- UFe2Si2 (space group I4/mmm), (101) surface, ending in Fe over Si and, on the other side, ending in U over Fe: r²SCAN average surface formation energy 1.97 J/m², average isotropic surface stress (positive = tensile) -0.6 N/m
- Sr3CaCu4O8 (111) surface (space group Pmmm), SrO termination above CuO, SrO, CuO and CaO and, on the other side, CuO termination above SrO, CuO and CaO: r²SCAN average surface formation energy 1.14 J/m², occupied surface-state energy referenced to the valence band top 0.14 eV, average isotropic surface stress (positive = tensile) 0.4 N/m
- Hf3AlN (001) surface (space group Cmcm), HfAl termination above Hf and, on the other side, Hf termination above N: r²SCAN average surface formation energy 2.11 J/m², average isotropic surface stress (positive = tensile) 3.2 N/m
- Ba2CaUO6 (001) surface (space group P21/c), O termination above 2 Ba and, on the other side, 2 O termination above CaU: r²SCAN average surface formation energy 0.92 J/m², occupied surface-state energy referenced to the valence band top 0.46 eV, unoccupied surface-state depth (E_c − E_ss) 0.23 eV, average isotropic surface stress (positive = tensile) 1.1 N/m
- langasite-type La3Ga5SnO14 (11-21) surface, 2 O termination above O, GaO (out of GaO2) and GaO and, on the other side, O (out of GaO2) termination above O: r²SCAN average surface formation energy 1.09 J/m², average isotropic surface stress (positive = tensile) 1.5 N/m
- Hf13S24 (100) surface (space group P-1), 3 S termination above 3 Hf, 3 S, 3 S and 3 Hf and, on the other side, 3 S termination above 3 Hf and 3 S: r²SCAN average surface formation energy 0.48 J/m², average isotropic surface stress (positive = tensile) 0.4 N/m
- Y4Si3 (space group I-43d), (211) surface, ending in Y over Y and Si and, on the other side, ending in Y over Si: r²SCAN average surface formation energy 1.34 J/m², average isotropic surface stress (positive = tensile) 0.7 N/m
- ScPd2Zn2 (110) surface (space group C2/m), Zn termination above Pd and, on the other side, Sc termination above Zn: r²SCAN average surface formation energy 1.47 J/m², average isotropic surface stress (positive = tensile) 1.2 N/m
- Y6RuRh5 (space group Cmmm), (021) surface, ending in half a plane of Rh over Y, Rh, Y and Ru and, on the other side, ending in half a plane of Rh over Y, Rh, Y, Rh, Y, Rh, Y and Ru: r²SCAN average surface formation energy 1.60 J/m², average isotropic surface stress (positive = tensile) 1.6 N/m
- Mn3Co20B6 (111) surface (space group Fm-3m), MnCo6 termination above Co and, on the other side, Co termination above Mn: r²SCAN average surface formation energy 2.42 J/m², average isotropic surface stress (positive = tensile) 1.9 N/m
- Ti4ZnN2 (001) surface (space group Cmcm), Ti termination above N and, on the other side, TiZn termination above Ti: r²SCAN average surface formation energy 2.28 J/m², average isotropic surface stress (positive = tensile) 3.6 N/m
- YCr2SiC (001) surface (space group Cmcm), Cr termination above C and, on the other side, YSi termination above Cr: r²SCAN average surface formation energy 2.11 J/m², average isotropic surface stress (positive = tensile) 0.8 N/m
- Ti2VIn (100) surface (space group P4/mmm), VIn termination above 2 Ti and, on the other side, 2 Ti termination above VIn: r²SCAN average surface formation energy 1.82 J/m², average isotropic surface stress (positive = tensile) 1.4 N/m
- HfZrCN (space group R3m), (10-11) surface, ending in half a plane of Zr over N and, on the other side, ending in half a plane of Zr over C: r²SCAN average surface formation energy 2.81 J/m², average isotropic surface stress (positive = tensile) 0.6 N/m
- LaFeN2 (10-10) surface (space group P3121), N termination above La and, on the other side, N termination above LaFe: r²SCAN average surface formation energy 1.40 J/m², occupied surface-state energy referenced to the valence band top 0.38 eV, unoccupied surface-state depth (E_c − E_ss) 0.46 eV, average isotropic surface stress (positive = tensile) -0.5 N/m
- Cu2SiTe3 (011) surface (space group Imm2), Te termination above Si and, on the other side, Cu termination above Te and Cu: r2SCAN+rVV10 average surface formation energy 0.57 J/m², average isotropic surface stress (positive = tensile) 0.0 N/m